Computed values

compound, symmetry, system, method, result
V3Cr4, R-3, +1% strain applied along the [0001] axis, DFT (PBEsol), "density of states within about 0.4 eV of the Fermi level 0.856 states/eV per atom; energy relative to the unstrained cell 0.562 meV/atom; uniaxial stress, positive in tension 1.458 GPa"
VMo2TaS8, P3m1, -, rev-vdW-DF2, density of states within about 0.4 eV of the Fermi level 0.305 states/eV per atom; spin polarisation near the Fermi level -11.64 %; largest spin moment on one atom 0.747 μB